DFT results

- MgCdSn<sub>2</sub>As<sub>4</sub> in I-4: hybrid DFT (HSE06) calculated band gap 0.8 eV
- AuReN2 in P-6m2, (11-22) surface: DFT (r2SCAN) specific surface energy 2.1 J/m2